DFT results

Sn3S5Se in P3m1 by PBE+D3(BJ) → effective mass of electrons 0.37 m_e
rutile SnO2 in P42/mnm, +3% uniaxial strain along [001], other dimensions held by GGA-PBE (remark: doubtful: the gap is so narrow that the bands may be inverted) → effective mass of electrons 0.13 m_e; vs experimental value: unstrained SnO2 (rutile, P42/mnm): electron mass 0.24 m_e
ScGaN2 in P3m1, +1.5% isotropic strain within the (11-20) plane by SCAN → effective mass of electrons 0.22 m_e
La2BiAlO6 in Fm-3m by r²SCAN → effective mass of electrons 0.87 m_e
GaIn2BN4 in Cm, at a pressure of 4 GPa by GGA-PBE → effective mass of electrons 0.10 m_e
LaScTaNbO8 in P2 by r²SCAN → effective mass of electrons 2.11 m_e
3R-MoS2 in R3m, +1% biaxial strain in the (0001) plane, other dimensions held by PBE+D3(BJ) (remark: doubtful) → effective mass of electrons 0.67 m_e; vs experimental value: MoS2 (P63/mmc): electron mass 0.85 m_e (approximate, electron-doped surface layer, density of order 1e13 cm-2, ARPES)
CuHFCl in R3m, -1% biaxial strain in the (0001) plane by PBE+D3(BJ) → effective mass of electrons 0.37 m_e
CuAlF4 in Cmmm by GGA-PBE → effective mass of electrons 0.65 m_e
Hf3ZrO8 in Amm2, -1.6% uniaxial strain parallel to [100] by optB88-vdW → effective mass of electrons 0.98 m_e
Cs2HfMgBr6 in P-3m1 by r²SCAN → effective mass of electrons 1.13 m_e
K4SbTaO6 in P3 by GGA-PBE (remark: doubtful) → effective mass of electrons 1.68 m_e